crystal	space group	system	method	remark	result
CdI2-type VI2	-	(01-13) surface plane, I-terminated, with V beneath	r²SCAN+U+rVV10	-	theoretical gap at face 2.39 eV
pseudowollastonite-type BaGeO3	C2/c	K on Ba's site, site 4c at 0.25 0.25 0	HSE06 hybrid DFT	further charges may be stable	transition level above valence band (0/-1) 0.75 eV; transition level below conduction band (0/-1) 4.66 eV